DFT results

At the rev-vdW-DF2 level, an isolated Sb adatom on H-passivated Si(111) with one H per top-layer Si atom (remark: the same calculation in r2SCAN+rVV10 missed its lab check on barriers; the search for paths was incomplete; it has partly or wholly broken a bond of the surface) shows a minimum activation energy for surface diffusion by hopping of 1.507 eV.

According to PBEsol, a lone Pb ad-atom on Cu(110) (remark: the same calculation in r2SCAN+rVV10 missed its lab check on barriers) has a minimum activation energy for surface diffusion by hopping of 0.212 eV, a surface migration energy by the hopping mechanism, second easiest direction of 1.082 eV and an adatom–substrate atom exchange barrier of 0.426 eV.

According to PBEsol, a lone Ti atom adsorbed on Ru(0001) with both in-plane lattice constants expanded by 3% (remark: not checked against measurements) has a minimum activation energy for surface diffusion by hopping of 0.370 eV.

According to r2SCAN+rVV10, a single Mg adatom on Rh(100) (remark: this method missed its lab check on barriers; the program warned about an electronic state) has a minimum activation energy for surface diffusion by hopping of 0.538 eV.

At the r2SCAN+rVV10 level, a lone Ir atom adsorbed on Au(111) with both in-plane lattice constants expanded by 3% (remark: not checked against measurements; the adatom is metastable, as it's lower once it enters or rearranges the surface; functionals disagree on its spin) shows a minimum activation energy for surface diffusion by hopping of 0.184 eV.

At the r2SCAN+rVV10 level, a single Co adatom on the Ta(110) surface alloy with 25 at.% Zn in the outermost layer (remark: not checked against measurements; functionals disagree on its spin; the added element's arrangement is assumed) shows a minimum activation energy for surface diffusion by hopping of 0.841 eV and an adatom–substrate atom exchange barrier of 0.908 eV.

At the r2SCAN+rVV10 in VASP level, a lone Ti atom adsorbed on Al(111) with both in-plane lattice constants expanded by 1.5% (remark: not checked against measurements) shows a minimum activation energy for surface diffusion by hopping of 0.167 eV.

At the RPBE level, a single Y adatom on Pt(100) (remark: the same calculation in r2SCAN+rVV10 missed its lab check on barriers) shows a minimum activation energy for surface diffusion by hopping of 0.824 eV and an adatom–substrate atom exchange barrier of 0.694 eV.